DFT results

- Ag4CdGe2S7 (Cc), Pb substituting for Ge (site 2 of 2), 1 in 4: DSH+SOC (remark: doubtful) calculated largest energy gap near the Fermi level 1.622 eV
- AgCoHf₄ (P4/mmm, #123), (110) face, 4.5 Å thin film: PBEsol DOS near E_F (about ±0.2 eV) 1.123 states/eV per atom, maximum spin magnetic moment on a single atom 0.000 μB
- Co2NiCu3 (P3m1): PBEsol DOS near E_F (about ±0.4 eV) 0.904 states/eV per atom, DOS spin polarization near E_F -47.12 %, maximum spin magnetic moment on a single atom 1.645 μB
- alpha-PbO2 (Pbcn), Si substituting for Pb, 1 in 8: r²SCAN a-axis lattice constant 4.908 Å, unit cell dimension b 5.844 Å, lattice parameter c 5.356 Å, average distance from the dopant site to its 6 nearest neighbors 1.846 Å, relative change in mean atomic volume -6.661 %
- Ir₂FeMg (Fm3̄m, #225), (110) face, 6.4 Å thin film: PBEsol surface formation energy 2.14 J m-2
- SnAlTi₄C₂ (P6̄m2, #187), Ti_Sn[0], supercell of 32 atoms: OFR2 DOS near E_F (about ±0.4 eV) 0.544 states/eV per atom
- NiScGe (Pnma, #62), (010) face, 4.0 Å thin film: PBEsol DOS near E_F (about ±0.2 eV) 0.431 states/eV per atom
- V₂Nb₄CN₅ (P3m1, #156), Va_C[0], supercell of 48 atoms: r²SCAN average outward relaxation of the first-neighbor shell around the defect 0.015 Å, maximum displacement of a host atom from its unrelaxed position 0.021 Å
- ScSbTe (I4/mmm, #139), (100) face, 10.3 Å thin film: PBEsol work function 4.52 eV
- ordered NbAs₀.₂₅P₀.₇₅ (Cm, #8), Sb_As (site 1 of 2), substitution level 1/4: PBEsol ΔE_sub 1.66 eV
- TaNb6Co6 (R-3m), (10-11) surface, 8.4 Å film: r²SCAN DOS near E_F (about ±0.2 eV) 1.255 states/eV per atom
- InCuAu (I4mm, #107), (110) face, 9.6 Å thin film: PBEsol (remark: doubtful) DOS near E_F (about ±0.2 eV) 0.310 states/eV per atom
- Al₅Ir₄Nb (P4/mmm, #123), Ge_Al (site 3 of 3), substitution level 1/20: r²SCAN a-axis lattice constant 2.956 Å, lattice parameter c 16.14 Å, average distance from the dopant site to its 8 nearest neighbors 2.588 Å, relative change in mean atomic volume 0.383 %
- SnIn₂PdPt₂Y₃ (Amm2, #38), (010) face, 13.3 Å thin film: optB88-vdW (remark: doubtful) DOS near E_F (about ±0.2 eV) 0.630 states/eV per atom
- In₂S₃ (Imm2, #44), (110) face, 11.2 Å thin film: MGGAC ionization potential 7.14 eV
- BiCa₄Te₂I (I4/mmm, #139), Ge_Bi, substitution level 1/4: HSE06 (remark: doubtful) calculated largest energy gap near the Fermi level 0.725 eV, calculated gap between the highest occupied and lowest unoccupied levels 0.555 eV
- CrIn₂TeO₈ (Cmmm, #65), N_O (next to 1 Cr), substitution level 1/16: HSE06 calculated largest energy gap near the Fermi level 2.228 eV, calculated gap between the highest occupied and lowest unoccupied levels 2.228 eV, total magnetization of the cell 3 μB, maximum spin magnetic moment on a single atom 1.865 μB
- Mo₂C (P3̄1m, #162), Au_Mo, with 16.7% gold: r2SCAN+SOC DOS near E_F (about ±0.4 eV) 0.492 states/eV per atom
- AlNbO4 (C2/c), (010) surface, 15.1 Å film: SOGGA (remark: doubtful: it includes the strain energy of another functional's geometry) surface formation energy 1.72 J m-2
- Al₃CuCo₃Ru (P4mm, #99): SOGGA DOS near E_F (about ±0.4 eV) 0.730 states/eV per atom, DOS spin polarization near E_F -36.68 %, maximum spin magnetic moment on a single atom 1.659 μB
- Sn₅Ga₃Ba₂ (C222, #21), Al_Sn (site 1 of 4), substitution level 1/15: HSE06 ΔE_sub 0.22 eV
- Rh₈V (I4/mmm, #139), (110) face, 11.3 Å thin film: WC calculated band gap 0.00 eV
- In₂Sr₂O₅ (C2/m, #12), (100) face, 4.8 Å thin film: HSEsol ionization potential 4.62 eV
- Pt₃MnSb₈ (R3̄, #148), (0001) face, 7.4 Å thin film: HSE06 (remark: not the ground state; doubtful: it includes the strain energy of another functional's geometry) surface formation energy 1.14 J m-2
- Zn₄Hg₂STe₅ (P1, #1), Cu_Zn (site 4 of 4), substitution level 1/12: PET-OMat-S+D3(BJ) (machine-learned potential) ΔE_sub 0.99 eV
- PbCd3S4 (Cm), (010) surface, 4.2 Å film: HISS+SOC calculated minimum direct band gap 3.491 eV
- MgPd3Cu2 (P-3m1), (10-10) surface, 14.7 Å film: r2SCAN-L DOS near E_F (about ±0.2 eV) 0.261 states/eV per atom
- CoRhTi₄ (P4/mmm, #123): r²SCAN formation energy from the elements -0.47 eV per atom
- ZrAgScSe₄ (Imma, #74), Lu_Sc, substitution level 1/4: SevenNet-0 (machine-learned potential) ΔE_sub -0.32 eV
- Ca2Pt3Cu (R-3m), Co substituting for Cu, 1 in 4: PBEsol+DMFT max. long-lived d moment (PM state) 1.149 μB, highest instantaneous on-site magnetic moment of the d electrons 1.698 μB
- SnAu₃Ba₂Sb₄ (C222, #21), Sr_Ba, substitution level 1/6: AM05 DOS near E_F (about ±0.4 eV) 0.326 states/eV per atom
- BiBr (P1̄, #2), Pb_Bi (site 1 of 4), substitution level 1/16: MGGAC calculated gap between the highest occupied and lowest unoccupied levels 0.415 eV